First-principles data

- Cu on Ru(0001) at 100 Pa and 160 °C: PBE (remark: counted from water less hydrogen) ΔE(O*) 0.66 eV
- Pt/Ru(0001), 160 °C, 10000 Pa: RPBE (remark: counted from water less hydrogen) ΔE(O*) 2.26 eV